Calculated properties

DFT (PBEsol) gives Zn5Mg3O8 (space group P3m1, #156) (+3% uniaxial deformation along [1-100], cell otherwise fixed) a m_e* of 0.23 m_e.
PBEsol+D3 gives Al4Te2SeS (space group P3m1) (on the lattice of Ga4Te2SeS) a m_e* of 0.40 m_e.
DFT (r2SCAN) predicts that a sheet of InBi2SbSe6 has a m_e* of 0.19 m_e.
DFT-LDA gives Zn2Ca3SrN4 (space group Amm2, #38) (-0.75% (001) biaxial strain) (remark: doubtful) a m_e* of 0.34 m_e.
PBE+D3 predicts that CdSnCs2I6 (space group P4/m, #83) has a m_e* of 0.36 m_e.
DFT-LDA gives Ge2SSe (space group Pmn21) (+1.6% biaxial strain in the (010) plane, other dimensions held) (remark: doubtful) a m_e* of 0.27 m_e.
DFT (PBE) predicts that MgBe3O4 (space group Amm2, #38) has a m_e* of 0.49 m_e.
DFT (PBEsol) predicts that Zn4Se2STe (space group Pm) (-1.5% biaxial strain in the (010) plane) has a m_e* of 0.11 m_e.
DFT-LDA gives GaSc3O6 (space group R3, #146) a m_e* of 1.79 m_e.
PBEsol+D3 predicts that Ga2AgLiS4 (space group I-42m, #121) (+1.2% (001) biaxial strain) (remark: doubtful: the differences between the cells may be largely numerical noise or rounding) has a m_e* of 0.23 m_e.
DFT-LDA gives ZrHfCl8 (space group P2, #3) a m_e* of 2.57 m_e.
DFT (PBEsol) predicts that VTa3O10 (space group Pm, #6) (+0.8% (001) biaxial strain) (remark: doubtful) has a m_e* of 2.68 m_e.